| crystal | case | method | remark | result |
|---|---|---|---|---|
| a-Si3N4 slab terminated by NH2 (4.3 nm⁻²) and NH (4.3 nm⁻²) | butanal adsorbed, surface cell area 1.16 nm², p = 10 Pa | transition-state theory on HSE06-D3(BJ)//r2SCAN+rVV10 | not checked against measurements; one patch of a glass that a learned potential made; the slab has a lower form | log10 of the equilibrium fractional coverage by the intact molecule, ignoring reactions (250 °C) -6.5 |
| the fourth transition state in the aqueous cleavage of the Si-O bond of Si(OH)F2-OSiH3 (a cluster model of SiO2) by water | 3 further explicit waters, in pure water, associative path; at this point: Si-O breaks | ωB97M-V/SMD//B3LYP-D4 | - | Si-O Wiberg bond order (bond to the leaving group) 0.22; intrinsic atomic orbital charge on the central Si 2.00 e; intrinsic atomic orbital charge on the leaving O -0.86 e |
| N at the grain boundary of a Σ13 (510)[001] symmetric tilt bicrystal of bcc Mo | interstitial, 1.32 solute atoms/nm² | LAK + Landauer transport | the same calculation in r2SCAN missed its lab check on pure metals' clean boundaries; may not be converged | specific resistance added to the clean boundary's 0.069 fΩ m²; specific resistance 0.694 fΩ m²; mean electron reflection probability 45.3 %; Landauer conductance per area 0.6522 ×10¹⁵ S/m² |
| isolated neutral Cl–Sr atom pair | lowest-energy state found, zero impact parameter, as a function of c.m. collision energy | scalar-relativistic r2SCAN | not checked against measurements | distance of closest approach (at 1 eV) 1.863 Å; distance of closest approach (at 3 eV) 1.790 Å; distance of closest approach (at 10 eV) 1.622 Å; distance of closest approach (at 30 eV) 1.378 Å; distance of closest approach (at 100 eV) 1.062 Å; distance of closest approach (at 300 eV) 0.793 Å |
| low-density amorphous InGaZnO4 (5.24 g/cm³) | O atom (bonded to 1 In and 2 Ga at 1.82 to 2.25 Å), no defects, quench #6 | DFT (r2SCAN) | such values missed their lab check; a learned potential made the glass | quadrupole coupling C_Q of ¹⁷O 4.90 MHz; field-gradient asymmetry η 0.53 |
| reaction InF(NH2)(g) + e⁻ → In(NH2)(g) + F⁻(g) | - | B2GP-PLYP-D3(BJ)//ωB97X-D3(BJ) | not checked against measurements | thermochemical threshold energy at 0 K -0.31 eV |
| vapor-phase SiH2 insertion into a bond of Ga(CH3)3 producing Ga(SiH2CH3)(CH3)2 | - | PW6B95-D3(BJ)//ωB97X-D3(BJ) | - | reaction enthalpy at 298 K -248.9 kJ/mol |
| clean ruthenium (0001) surface | reaction EtI → I* + C2H5* (EtI = iodoethane), simulation cell cross-section 1.01 nm² | optB88-vdW//r2SCAN+rVV10 | r2SCAN+rVV10 missed its lab check on barriers; its electronic state is in doubt | activation barrier (from the adsorbed state) 0.18 eV; transition-state energy (relative to the separated reactants) -1.18 eV |